Simulation summary

a single Mn adatom on Pt(111) under 1.5% of biaxial tension by DFT (PBEsol) -> adatom–Pt bond length (shortest) at the lowest-barrier diffusion transition state 2.40 angstrom, elevation above the unadsorbed surface's outermost atom at the activated state of the easiest hop 1.81 angstrom, net atomic charge from Bader analysis at the saddle of the easiest hop 0.82 e, magnitude of the adatom's Hirshfeld magnetic moment (spin only) at the easiest hop's transition state 4.30 Bohr magnetons